First-principles data

## GaN covered by amorphous Al₀.₈Nd₀.₂O₀.₉₁N₀.₃₉
r2SCAN with hybrid band edges results
remark: a learned potential made the glass; 4f levels left out
hole barrier: -0.157 eV

## monolayer BiOCl on NbN(100)
r2SCAN+rVV10 with HSE06 band edges results
remark: this method failed a lab check: a barrier's change between two contacts, against spectra
hole barrier: 4.15 eV

## amorphous Al0.7Ba0.3O0.82N0.35 on GaN
r2SCAN with hybrid band edges results
remark: a learned potential made the glass
hole barrier: -0.349 eV

## BaW on top of amorphous Al₂O₃
r2SCAN with HSE06 band edges results
remark: a learned potential made the glass; doubtful
hole barrier: 5.04 eV

## 4H-SiC covered by amorphous PTaO₅
r2SCAN with hybrid band edges results
remark: a learned potential made the glass
hole barrier: 1.80 eV

## Ir₃Sr on top of amorphous Al₂O₃
r2SCAN with HSE06 band edges results
remark: a learned potential made the glass; doubtful
hole barrier: 4.70 eV

## IrRh on top of amorphous HfO₂
r2SCAN with HSE06 band edges results
remark: a learned potential made the glass; doubtful
hole barrier: 3.05 eV

## Sc₃Au on top of amorphous ZrO₂
r2SCAN with HSE06 band edges results
remark: a learned potential made the glass; doubtful
hole barrier: 4.26 eV